| Compound | Method | Remark | 0 K thermochemical limit for the reaction [eV] |
|---|---|---|---|
| gas-phase DEA reaction CHClI + e⁻ → CClI + H⁻ | r2SCAN-D4//ωB97X-D3(BJ) | not checked against measurements | 3.16 |
| gas-phase dissociative electron attachment e⁻ + AlH2(vinyl) → AlH(vinyl) + H⁻ | r2SCAN-D4//ωB97X-D3(BJ) | not checked against measurements | 2.77 |
| gas-phase dissociative ionization e⁻ + Te(NMe2)2 → Te(NMe2)⁺ + NMe2 + 2 e⁻ | PBE0-D3(BJ)//ωB97X-D3(BJ) | not checked against measurements | 9.13 |
| the gas-phase dissociative electron attachment e⁻ + HfCl3(NEt2) → HfCl3 + NEt2⁻ | B2GP-PLYP-D3(BJ)//ωB97X-D3(BJ) | not checked against measurements | 3.70 |
| the gas-phase ion-pair formation e⁻ + YCl3 → YCl2⁺ + Cl⁻ + e⁻ | PBE0-D3(BJ)//ωB97X-D3(BJ) | not checked against measurements | 8.29 |
| gas-phase dissociative ionization e⁻ + TeH(iPr) → Te(iPr)⁺ + H + 2 e⁻ | B2GP-PLYP-D3(BJ)//ωB97X-D3(BJ) | not checked against measurements | 10.66 |
| NH2⁻ + InH(NH2) fragmentation channel in DEA to gaseous InH(NH2)2 | CCSD(T)//ωB97X-D3(BJ) | not checked against measurements | 2.48 |
| gas-phase dissociative ionization e⁻ + SiMe2I → SiMe2 + I⁺ + 2 e⁻ | B2GP-PLYP-D3(BJ)//ωB97X-D3(BJ) | not checked against measurements | 12.69 |